Computed values

compound	symmetry	functional	DOS effective mass m_d* of the conduction band [m0]	N_c at 300 K [cm^-3]	energy separation to the next conduction band [eV]	effective mass (holes) [m0]	density of states effective mass of holes [m0]	effective DOS N_v (T = 300 K) [cm^-3]
Cs2Tl3Cl5	#12	r2SCAN+rVV10	1.7	5.6e+19	0.32	3.2	6.9	4.5e+20
NaCuThS3	Cmcm	r2SCAN	1.3	3.6e+19	0.08	2.2	5.2	3e+20
Bi3AsSe3	#11	r2SCAN+rVV10	0.81	1.8e+19	0.00	0.18	0.34	4.9e+18
LiTlSrCl4	#11	r2SCAN+rVV10	1.8	6e+19	0.00	1.7	2.7	1.1e+20